Simulation summary

Crystal, Space group, System, Functional, Remark, Result, experiment
Cd5SSe4, I4/mmm, -, r2SCAN meta-GGA, -, formation energy -0.67 eV per atom, -
SnZnCa, #216, -, HSE06 hybrid DFT, -, Poisson's ratio (Hill average) 0.219; longitudinal speed of sound in a polycrystal 4.277 km/s; transverse speed of sound in a polycrystal 2.566 km/s; elastic Debye temperature 288.9 K, -
SnMg3O4, P-4m2, -, HSE06 hybrid DFT, -, calculated smallest direct gap 0.784 eV, -
Au₃Zr₂, #129, -, DFT (PBEsol), -, density of states within about 0.2 eV of the Fermi level 0.475 states/eV per atom; shear modulus (Hill average) 57.37 GPa; Young's modulus (Hill average) 153.5 GPa; elastic constant C11 190.7 GPa; elastic constant C12 152.0 GPa; elastic constant C13 118.9 GPa, -
MgCd4S2Se3, Imm2, -, AM05, doubtful: it includes the strain energy of another functional's geometry, formation energy -0.71 eV per atom, -
Ga₂InPAs₂, #8, -, vdW-DF3-opt1, doubtful: it includes the strain energy of another functional's geometry, formation energy -0.28 eV per atom, -
SnPbSc₂O₆, #146, +1% isotropic strain within the (0001) plane, DFT (PBEsol), -, volume 13.1 Å³ per atom, -
Na2SnGeCl6, R3, -, DFT (PBEsol), -, volume 27.6 Å³ per atom, -
In₃HfSc₂, #123, -, DFT (PBEsol), -, lowest optical phonon at the zone centre (negative if imaginary) 65.31 cm⁻¹; resistivity from phonons at 300 K (in the basal plane) 19.24 μΩ cm; resistivity from phonons at 300 K (along c) 42.95 μΩ cm; electron-phonon coupling constant λ 0.224; electrons' mean free path at 300 K 6.901 nm, -
GaHfSc₂C, #123, -, PET-OMAD-S (machine-learned potential), -, formation energy -0.67 eV per atom, -
inverse perovskite PbSr₃O, -, +2% isotropic strain within the (110) plane, vdW-DF2, -, lowest optical phonon at the zone centre (negative if imaginary) 50.37 cm⁻¹, -
Rh, P63/mmc, +1% biaxial strain in the (0001) plane, r2SCAN meta-GGA, -, lattice constant a 2.715 Å; lattice constant c 8.726 Å; density 12.27 g/cm³; mean distance to the nearest neighbour 2.686 Å; shortest distance from Rh to its first shell of neighbours 2.686 Å; longest distance from Rh to its first shell of neighbours 2.715 Å, "unstrained Rh (fcc, Fm-3m): density = 12.4 g/cm³ (293 K)"
SnTi₂N, #166, -, WC, -, density of states within about 0.2 eV of the Fermi level 0.712 states/eV per atom; mean Fermi velocity 3.807 10⁵ m/s, -
RuSi, Immm, -, DFT-LDA, -, volume 13.0 Å³ per atom, -
NiHfC, #189, -, r2SCAN meta-GGA, -, volume 11.1 Å³ per atom, -
AlIn₃Mg₂O₈, #166, lattice fixed to that of Cd₂In₃AlO₈, HSE06 hybrid DFT, -, calculated band gap 3.29 eV, -